Crystal & Space group & Method & Remark & Energy of formation [eV per atom] \\
\hline
Al4SiGe3O14 & R-3m & DFT-r2SCAN & - & -2.3 \\
CsRb2Au3Bi2 & R-3m & DFT (LDA) & - & -0.3 \\
ZnMoPt6 & #123 & TPSS & doubtful: it includes the strain energy of another functional's geometry & -0.3 \\
BaCaAuAs & #216 & DFT-r2SCAN & - & -1.1 \\